DFT results

At the rVV10 level, Sb2Se2Te in R-3m (-2% uniaxial strain along [11-20]) shows an energy relative to the unstrained structure of 2.106 meV per atom and a tension-positive uniaxial stress of -1.132 GPa.

At the LDA level, hexagonal La2O3 in P-3m1 ((11-20)-plane biaxial strain: -1%) shows an energy relative to the unstrained structure of 1.537 meV per atom and a direction-averaged in-plane stress σip (positive for tension) of -1.648 GPa.

According to MACE-MPA-0 (machine-learned potential), IrPtRh4Ni2Al8 in Imm2 (-4.5% [001] uniaxial strain) has an energy relative to the unstrained structure of 15.79 meV per atom and a tension-positive uniaxial stress of -7.201 GPa.

At the r²SCAN level, Y3Sc3RhPbSi in P-6 (-3.6% equibiaxial strain in (0001), other strain components zero) shows an energy relative to the unstrained structure of 36.32 meV per atom and a direction-averaged in-plane stress σip (positive for tension) of -7.098 GPa.

At the LDA+U level, tetragonal BaTiO3 in P4mm (+3.6% shear strain between [100] and [001]) (remark: doubtful) shows an energy relative to the unstrained structure of 6.549 meV per atom and a shear component of the stress tensor of 4.687 GPa.

According to GGA-PBEsol, α-WO3 in P4/ncc (+2.4% [100] uniaxial strain) has an energy relative to the unstrained structure of 5.331 meV per atom and a tension-positive uniaxial stress of 5.312 GPa.

According to EAM (force field), Ni3Al5 in C2/m (+3% biaxial strain in the (001) plane) has an energy relative to the unstrained structure of 14.39 meV per atom and a direction-averaged in-plane stress σip (positive for tension) of 5.299 GPa.

According to SG4, ZnPo in P6_3mc ((0001)-plane biaxial strain: +2%) has an energy relative to the unstrained structure of 5.565 meV per atom and a direction-averaged in-plane stress σip (positive for tension) of 1.505 GPa.

At the LDA level, rock-salt PbTe (under +1.2% shear between [110] and [001]) shows an energy relative to the unstrained structure of 0.231 meV per atom and a shear component of the stress tensor of 0.192 GPa.

According to PET-OMat-S (machine-learned potential), Ga3In3P2Sb4 in Cm ((001)-plane biaxial strain: +1.5%) has an energy relative to the unstrained structure of 3.903 meV per atom and a direction-averaged in-plane stress σip (positive for tension) of 1.391 GPa.

At the PET-OMat-S (machine-learned potential) level, Y2Pt6Al in C2/m ((001)-plane biaxial strain: -0.75%) shows an energy relative to the unstrained structure of 1.713 meV per atom and a direction-averaged in-plane stress σip (positive for tension) of -2.043 GPa.

According to LDA, ordered Sc0.75In0.25N in Pm-3m ((001)-plane biaxial strain: -1%) has an energy relative to the unstrained structure of 3.236 meV per atom and a direction-averaged in-plane stress σip (positive for tension) of -4.711 GPa.

At the GGA-PBEsol level, ordered GeSe0.5Te0.5 in Cm ((001)-plane biaxial strain: +3%) shows an energy relative to the unstrained structure of 9.321 meV per atom and a direction-averaged in-plane stress σip (positive for tension) of 2.020 GPa.

According to PET-OMat-S+D3(BJ) (machine-learned potential), LiAg2TaSe4 in I-4 (-4.5% [100] uniaxial strain) has an energy relative to the unstrained structure of 3.153 meV per atom and a tension-positive uniaxial stress of -0.867 GPa.

According to GGA-PBEsol, KSbF6 in Fm-3m (+1% [001] uniaxial strain) has an energy relative to the unstrained structure of 0.004 meV per atom and a tension-positive uniaxial stress of 0.374 GPa.

At the GGA-PBEsol level, A15 Nb3Sn in Pm-3n ((110)-plane biaxial strain: -3%) shows an energy relative to the unstrained structure of 21.63 meV per atom and a direction-averaged in-plane stress σip (positive for tension) of -8.150 GPa.

At the MACE-MPA-0+D3(BJ) (machine-learned potential) level, InAl3PAs3 in Pmm2 (-1.6% uniaxial strain along [001]) shows an energy relative to the unstrained structure of 0.942 meV per atom and a tension-positive uniaxial stress of -0.787 GPa.

According to MEAM (force field), MoPt in Pmma ((001)-plane biaxial strain: +3%) has an energy relative to the unstrained structure of 39.93 meV per atom and a direction-averaged in-plane stress σip (positive for tension) of 14.33 GPa.

At the SevenNet-0 (machine-learned potential) level, MnGa4 in Im-3m ((110)-plane biaxial strain: -1%) (remark: not the ground state) shows an energy relative to the unstrained structure of 1.449 meV per atom and a direction-averaged in-plane stress σip (positive for tension) of -1.335 GPa.

At the GGA-PBEsol level, HfFeAl5 in P4/mmm ((110)-plane biaxial strain: -1.2%) shows an energy relative to the unstrained structure of 3.604 meV per atom and a direction-averaged in-plane stress σip (positive for tension) of -2.998 GPa.

According to PET-OMAD-S (machine-learned potential), HfZrTa2NbC5 in Imm2 ((001)-plane biaxial strain: -3%) has an energy relative to the unstrained structure of 36.78 meV per atom and a direction-averaged in-plane stress σip (positive for tension) of -18.07 GPa.

According to PET-OMat-S+D3(BJ) (machine-learned potential), Mg2Ga2S5 in P-3m1 ((0001)-plane biaxial strain: +2%) has an energy relative to the unstrained structure of 6.784 meV per atom and a direction-averaged in-plane stress σip (positive for tension) of 2.659 GPa.

According to GGA-PBEsol, ordered Mg0.5Zn0.5Co2S4 in F-43m ((111)-plane biaxial strain: -2%) has an energy relative to the unstrained structure of 8.768 meV per atom and a direction-averaged in-plane stress σip (positive for tension) of -4.365 GPa.

At the HSE06 level, Ba2LaNbO6 in C2/m (+3% strain along [010], no Poisson relaxation) (remark: doubtful: two programs disagree under PBEsol) shows an energy relative to the unstrained structure of 8.012 meV per atom.